Simulation summary

Formula & Case & Method & Remark & Energy change on dissociation at 0 K [eV] \\
\hline
gas-phase dissociation HfF4(py)⁻ → HfF4⁻ + pyridine & py: pyridine & ωB97M-V//ωB97X-D3(BJ) & not checked against measurements & 1.79 \\
gas-phase cleavage of the parent ion GeHI2⁺ into the fragment ion GeI2⁺ and atomic H & - & ωB97M-V//ωB97X-D3(BJ) & not checked against measurements & 2.82 \\
gas-phase dissociation Hf(NMe2)2(OEt)⁺ → Hf(NMe2)(OEt) + NMe2⁺ & - & ωB97M-V//ωB97X-D3(BJ) & not checked against measurements; a ground state's spin is unsure; the ion is taken intact, though it has a lower isomer & 7.05 \\
gas-phase dissociation Hf(NMe2)3⁻ → Hf(NMe2)2⁻ + NMe2 & - & ωB97M-V//ωB97X-D3(BJ) & not checked against measurements; more diffuse functions might bind the anion more & 3.83 \\